Simulation summary

Calculations on tetragonal Ga₄Bi₂SeS (No. 119) with r2SCAN+D3(BJ) yield a formation enthalpy of -0.15 eV/atom.
Calculations on LaCuF6 (R-3m) with MS-PBEl (remark: doubtful: it includes the strain energy of another functional's geometry) yield a formation enthalpy of -2.64 eV/atom.